Computed values

Calculations on Zn15Pd2Sr2 [#166] with r2SCAN meta-GGA yield a calculated density of 7.29 g/cc, an energy above the convex hull of competing phases of 35 meV per atom, an E_coh of 2.07 eV/atom and a total DOS at the Fermi energy of 0.27 per eV per atom. With r2SCAN meta-GGA, we obtain for MgSrN [#63] a calculated density of 3.09 g/cc, an energy above the convex hull of competing phases of 20 meV per atom, an E_coh of 3.48 eV/atom and a total DOS at the Fermi energy of 0.29 per eV per atom.